DFT results

[HISS] KSr₃Zn₂ [#99]: computed band-gap energy = 0.00 eV
[GGA-PBEsol] W₂NbMo₅ [#12]: elastic Debye temperature θD = 405.8 K
[GGA-PBEsol] Al₅N₂P₂Sb [#160], ε = +2.25% along [112̄0], all other strain components zero: E(ε) − E(0) = 3.910 meV/atom, uniaxial stress (tension positive) = 3.067 GPa
[GGA-PBEsol] TaCrSiC₃ [#156]: volume = 11.6 Å³ per atom
[r²SCAN] Sn₇Pb [#215]: computed band-gap energy = 0.00 eV
[TASK] Sc₃TaO₇ [#20]: mh* (harmonic average over directions) = 1.985 m₀
[MACE-MPA-0 (machine-learned potential)] Au₂InZn₃ [#115]: softest optical mode frequency at q = 0 (negative if unstable) = 37.27 1/cm
[MACE-MPA-0 (machine-learned potential)] Zr₆Mn₂FeRh₃ [#65]: bulk elastic modulus = 138 GPa